Simulation summary

When the reaction O-Ti(NMe2)3* + H2O → O-Ti(NMe2)2(OH)* + HNMe2 (co-reactant's ligand exchange; following O-H* + Ti(NMe2)4 → O-Ti(NMe2)3* + HNMe2; the grafted Ti is bonded to two O and one OH of the surface) on hydroxylated monoclinic ZrO<sub>2</sub> (001) with a bridging OH density of 7.5 nm⁻² (1.07 nm² cell) is calculated with HSE06-D3(BJ)//r²SCAN+rVV10, the calculated thin-slab band gap including surface states before the reaction is 3.64 eV, the position of the slab's highest filled level on the vacuum scale prior to the reaction step is -5.44 eV, the lowest unoccupied eigenvalue of the slab prior to the step (E<sub>vac</sub> = 0) is -1.80 eV, the calculated electronic gap of the thin slab model with its surface states in the TS structure is 3.54 eV, the calculated band gap of the thin slab after the reaction step (surface states included, any gas-phase product removed) is 3.79 eV and the highest occupied orbital energy E<sub>HOMO</sub> of the reacted slab (vacuum level at zero, any gaseous product desorbed) is -5.91 eV. When ZrSSe on ZrSe<sub>2</sub> with the S plane at the interface (S-Zr-Se upward), sliding from AbC AcB to AbC BaC stacking (sites lettered from the bottom, anions in capitals, strained to a common lattice) is calculated with HSE06-D3(BJ) on r²SCAN+rVV10 geometries (remark: not checked against measurements), the change in the electrostatic potential discontinuity, top-side minus bottom-side vacuum is -46.9 mV and the 2D ferroelectric polarization (half the magnitude of the out-of-plane dipole change per area on switching) is 0.207 pC/m. When N on O's site next to a vacancy of O in alpha-Al2O3 (space group R-3c) (net spin 0 μB at charge +3 and 1 μB at charge +2, in a metastable form at charge +3) is calculated with DD-r²SCAN (remark: a lower electronic state was found; one vibration describes it poorly; such values missed their lab check), the S (q = +3, from the q = +2 geometry) is 34, the 1D effective phonon energy ħΩ, charge +3, +3/+2 CCD is 66 meV, the S (q = +2, from the q = +3 geometry) is 92 and the 1D effective phonon energy ħΩ, charge +2, +3/+2 CCD is 51 meV. When the reaction Al(CH3CH(CH2)CH3)3* → Al(CH3CH(CH2)CH3)2* + CH3CH(CH2)CH3* on Al-terminated RuAl(100) precovered with 2.5 (Cp) per nm² (1.61 nm² cell) is calculated with RPBE//rev-vdW-DF2 (remark: the reactant is unbound in this method, so this means little), the activation energy from the adsorbed reactant is 1.80 eV. When Bi<sub>Y</sub> in cubic yttrium oxide (on the Y site with 6 O neighbours at a mean 2.28 Å, net spin 1 μB at charge -1 and 0 μB at charge -2, in a metastable form at charge -2) is calculated with DD-r²SCAN (remark: one charge is never the lowest (negative U); the host also self-traps holes; such values missed their lab check), the vertical emission energy for recombination of a valence band hole with the defect in charge state -2 is 4.05 eV and the vertical photoionization energy for hole emission from charge state -1 is 6.71 eV. When interstitially incorporated Pt in amorphous Al<sub>2</sub>O<sub>3</sub> (mean over cells' lowest sites) is calculated with PBEsol on r²SCAN geometries (remark: not checked against measurements; a learned potential made the glass; inside a band), the (3+/2+) defect level above the top of the valence band is -0.37 eV. We ran PBE0-D3(BJ)/SMD//B3LYP-D4 on H<sub>3</sub>PO<sub>4</sub>-induced splitting of Si(OSiH<sub>3</sub>)F<sub>2</sub>-OSiH<sub>3</sub> (SiO<sub>2</sub> model cluster) at its Si–O bond under aqueous conditions (6 further explicit waters, etchant at 1 mol/L, associative path) (remark: this method missed its lab check; the change with temperature is unreliable) and found that its lg(k/s⁻¹) per bond from Eyring theory at 80 °C and c(etchant) = 1 mol/L is 0.7 and its lg(k/s⁻¹) per bond from Eyring theory at 160 °C and c(etchant) = 1 mol/L is 0.8. We ran RPBE on r²SCAN+rVV10 geometries on the V(001)/P4mm-PbZr<sub>0.5</sub>Ti<sub>0.5</sub>O<sub>3</sub>(001)/V(001) junction in short circuit (16 cation planes thick, ending in (Zr,Ti)O2 below and PbO above, ordered alloy, bcc V strained to fit the film, single domain, at the top electrode) (remark: the same calculation in r2SCAN+rVV10 missed its lab check; the electrode is strained by up to 5.3%; a band edge is near the Fermi level in r2SCAN+rVV10, so carriers may spill into the film; an interface reacted; carriers spilled into the film in r2SCAN+rVV10, so barriers and fields reflect a pinned band edge, not the interface; includes any change in the interface's bonding) and found that its change in electron Schottky barrier height on polarization reversal (P away from minus toward the electrode) is 0.56 eV. We ran PBEsol on HSE06 geometries on the (Si<sub>Ge</sub> + Al<sub>Ge</sub>) complex in argutite (germanium dioxide) (charge 0, spin 1/2, about Cs symmetry, nucleus: O with 2 Ge at 1.85 to 1.87 Å and 1 Al at 1.91 Å, 2.7 Å from the atom with the most spin, mean of 2 alike) and found that its ¹⁷O isotropic hyperfine coupling constant is -2.37 MHz, its A<sub>dip</sub>(¹⁷O) (A∥ = A<sub>iso</sub> + 2A_dip) is -6.13 MHz, its electric quadrupole interaction constant eQV_zz/h of O-17 is 6.25 MHz and its N↑ − N↓ in the atom's Voronoi cell is 0.037 electrons. When the reaction NH3(g) + CH3* → NH2* + CH4(g) (exchange with a surface group; the molecule's H atom bonds to the surface group's C atom, and the rest of the molecule stays on the surface) at a surface Ga atom on otherwise H-terminated GaN(0001) under −1.5% in-plane strain (H on three top atoms in four, a neighbouring Ga bears H, 1.02 nm² cell) is calculated with transition-state theory on RPBE//r²SCAN+rVV10 (remark: not checked against measurements), the log10(rate/s⁻¹) per free site from the gas at 1 Torr, 700 °C is 0.0, the log10(rate/s⁻¹) per free site from the gas at 1 Torr, 900 °C is 0.3, the log10(rate/s⁻¹) per free site from the gas at 1 Torr, 1100 °C is 0.6, the log₁₀ of the first-order rate constant for reaction from the adsorbed state, in s⁻¹, at 700 °C is 6.0, the log₁₀ of the first-order rate constant for reaction from the adsorbed state, in s⁻¹, at 900 °C is 7.2 and the log₁₀ of the first-order rate constant for reaction from the adsorbed state, in s⁻¹, at 1100 °C is 8.1. We ran r²SCAN+rVV10 on a shorted capacitor of tetragonal (P4mm) PbTiO3 (001) between Cr(001) electrodes (16 cation planes thick, ending in TiO2 below and PbO above, bcc Cr strained to fit the film, abrupt single-domain model, polarized toward the top interface) (remark: not checked against measurements; carriers spilled into the film in r2SCAN+rVV10, so barriers and fields reflect a pinned band edge, not the interface) and found that its fraction of the bulk out-of-plane polarization retained at the center of the film is 94 %. When one C guest atom on free-standing monolayer h-BN containing a four-atom pore (one N site and its three neighbours) with 6 rim O substituents (where it lands) is calculated with HSE06-D3(BJ) on r²SCAN+rVV10 geometries (remark: bonds of the sheet break open; the atom pulls one of the sheet's from its place), the calculated Γ–Γ electronic gap with 68 membrane atoms per supercell is 3.34 eV. When the (Sc<sub>Hf</sub> + C<sub>O</sub>) complex in m-hafnium oxide (charge 0, spin 1/2, on the O site with 3 Hf at a mean 2.08 Å, about C1 symmetry, nucleus: O with 3 Hf at 2.04 to 2.11 Å, 2.73 Å from the atom with the most spin) is calculated with HSE, the ¹⁷O isotropic hyperfine coupling constant is -12.8 MHz, the A<sub>dip</sub>(¹⁷O) (A∥ = A<sub>iso</sub> + 2A_dip) is -6.20 MHz, the electric quadrupole interaction constant eQV_zz/h of O-17 is 1.07 MHz, the asymmetry parameter of the electric-field-gradient (EFG) tensor is 0.63, the N↑ − N↓ in the atom's Voronoi cell is 0.040 electrons and the l = 0 projected spin population in the atom's PAW sphere is 0.002 electrons. We ran HSE06-D3(BJ)//r²SCAN+rVV10 on the etch step (*Si)2SiF2 + Br2(g) → (*Si)SiBrF2 + *SiBr (Br2 breaking the Si-Si back bond; once the site has reacted with 1 F2) on fluorine-terminated silicon (111) with one Si-F bond per top-layer atom (1.15 nm² cell) (remark: an adsorbed atom starts beneath the surface; its k-points omit Γ, so the gap may be too wide; other bonds change too) and found that its calculated electronic band gap of the product-adsorbed thin slab, with surface states included is 1.84 eV. We ran optB88-vdW//rev-vdW-DF2 on H<sub>2</sub>O on the (0001) surface of ruthenium precovered with 5.9 C<sub>2</sub>H<sub>5</sub> species per nm² (1.02 nm² cell) (remark: the same calculation in rev-vdW-DF2 missed its lab check on clean surfaces; it binds differently on the clean surface) and found that its change in adsorbate binding energy from the clean surface (positive = weakened, negative = strengthened) is 0.37 eV. When a free-standing (111) nanofilm (thickness 3.02 nm) of intermetallic ScAl (space group Pm-3m) (31 atomic layers, both faces Al-terminated, 300 K, current along [10-1], by projection on atomic spheres) is calculated with r²SCAN, the ballistic conductance projected onto layer 13 from the top (Al), normalised to the total is 0.6 %, the ballistic conductance projected onto layer 14 from the top (Sc), normalised to the total is 6.7 %, the ballistic conductance projected onto layer 15 from the top (Al), normalised to the total is 0.6 % and the ballistic conductance projected onto layer 16 from the top (Sc), normalised to the total is 6.4 %. We ran ωB97X-D3(BJ) on the gas-phase protolysis TaH3Cp2 + CH3SH → TaH3(CH3S)Cp + CpH and found that its interatomic distance R(Ta-S) of the newly created bond in the first product is 2.34 angstrom, its Mayer bond order of the new Ta-S bond in the first product is 1.15, its Hirshfeld atomic charge of tantalum in product 1 is 0.28 e, its H-C bond length in the second product (bond formed by the reaction) is 1.11 angstrom and its Mayer bond order of the new H-C bond in the second product is 0.92. When Pd on B's site in Al7BN8 (space group Cm) (an ordered alloy) is calculated with HSE (remark: less sure for a partly filled d or f shell; the host's gap may be too narrow), the (2-/3-) defect level above the top of the valence band is 3.97 eV and the (2-/3-) defect level below the bottom of the conduction band is 1.08 eV. When a single Ni-for-Si substitution 1.9 Å under the mixed Co–Si termination of CoSi<sub>2</sub>(110) (Ni relaxes off the site) is calculated with rev-vdW-DF2 (remark: this method missed its lab check on pure metals), the energy change on replacing one Si with Ni (solid Si and ferromagnetic solid Ni reservoirs) is 0.88 eV and the segregation energy ΔE<sub>seg</sub> referenced to a like site 3.8 Å beneath the surface (negative values favour this site) is -0.07 eV. When Zn/InP(110) (single adatom, bare surface) is calculated with transition-state theory on HSE06//r²SCAN+rVV10 with r²SCAN+rVV10's prefactor (remark: the same calculation in r2SCAN+rVV10 missed its lab check on barriers; the adatom is metastable, as it's lower once it enters or rearranges the surface), the k<sub>hop</sub>,2 per path, second-easiest direction (T = 25 °C) is 170 s⁻¹, the k<sub>hop</sub>,2 per path, second-easiest direction (T = 100 °C) is 33000 s⁻¹, the k<sub>hop</sub>,2 per path, second-easiest direction (T = 250 °C) is 1.3e+07 s⁻¹ and the k<sub>hop</sub>,2 per path, second-easiest direction (T = 400 °C) is 3.8e+08 s⁻¹. We ran r²SCAN+rVV10//rev-vdW-DF2 on the reaction SiH<sub>2</sub>Cl<sub>2</sub>* → SiH<sub>2</sub>Cl* + Cl* on Co/Si-terminated CoSi(100) precovered with 1.9 (Cp) per nm² (1.56 nm² cell) (remark: the same calculation in rev-vdW-DF2 missed its lab check on clean surfaces' barriers; the barrier may be too high, as the path starts above the reactants' lowest state; the slab's lower magnetic state isn't used) and found that its activation energy from the adsorbed reactant is 0.51 eV, its reverse E<sub>a</sub> relative to isolated adsorbed products is 0.65 eV and its apparent activation barrier, referenced to the gas-phase reactant is -1.56 eV. When the Mo(110)/wz-Al<sub>0.67</sub>Sc<sub>0.33</sub>N(0001)/Mo(110) heterostructure under short-circuit conditions (8 cation planes thick, ordered alloy with zigzag chains of the rarer cation, bcc Mo strained to fit the film, abrupt single-domain model, with 1/3 N removed for each outermost cation at its top interface, polarized away from the top interface, planes counted from the interface that the polarization points away from) is calculated with r²SCAN+rVV10 (remark: not checked against measurements), the layer-resolved out-of-plane cation–anion polar shift (cation layer 8) is 0.55 angstrom. When an O atom (bonded to 4 In; 2.50 Å from the defect) at interstitial H (charge -1; as H on metal; nearest metals In at 1.8 Å, In at 2.0 Å, In at 3.1 Å, In at 3.2 Å and In at 3.2 Å) in amorphous In2O3 is calculated with r²SCAN (remark: such values missed their lab check; a learned potential made the glass; usually not the lowest form at this charge), the ¹⁷O NMR quadrupolar coupling parameter C_Q is 1.91 MHz and the EFG tensor asymmetry is 0.89. We ran ωB97M-V/SMD//B3LYP-D4 on the Al-O bond-breaking reaction in wet etching of Al silicate by aqueous H<sub>3</sub>PO<sub>4</sub> (cluster model Al(OH)<sub>2</sub>(H<sub>2</sub>O)-OSi(OH)<sub>3</sub>) (3 further explicit waters, etchant at 1 mol/L, a path on which the metal first binds the new group) (remark: this method missed its lab check; includes the metal's uptake of water; the metal may hold too few waters; forms with a further bridge, which can be much lower, were left out) and found that its ΔG(separated reactants → reactant complex) at 25 °C is -21.1 kJ/mol, its relative free energy ΔG of IM1 at 25 °C (bond still intact, new ligand other than water at the metal centre, separated reactants taken as zero) is -12.3 kJ/mol, its ΔG of the second intermediate vs. separated reactants (bond intact, new ligand other than H2O on the metal, 25 °C) is -52.7 kJ/mol and its relative free energy of TS3 (2 H transfers, 25 °C, isolated reactants = 0) is -15.6 kJ/mol.